First-principles data

ZnWO4(010) (P2/c) with a Li(110) (Im-3m) overlayer was studied in r2SCAN+rVV10 (remark: this method failed a lab check: work of separation), where its ideal work of separation equals 1.64 J m-2.
WC(10-10) (P-6m2) with a NbIr3(100) (Pm-3m) overlayer was studied in r2SCAN+rVV10, where its ideal work of separation equals 5.54 J m-2, its smallest cross-interface atomic separation equals 2.00 Å and its contact potential equals -0.418 eV.
Within r2SCAN+rVV10, Cmce Bi2TeO6(110) on Fm-3m NaCl(100), fit 2 is found to have an ideal work of separation of 0.429 J m-2, a smallest cross-interface atomic separation of 2.31 Å and an interfacial dipole shift of -0.0601 eV.
MoTe2(0001) (P6_3/mmc) with a MgGeAs2(001) (I-42d) overlayer, coincidence cell 2 was studied in r2SCAN+rVV10, where its ideal work of separation equals 0.296 J m-2, its smallest cross-interface atomic separation equals 3.03 Å and its interfacial dipole shift equals 0.144 eV.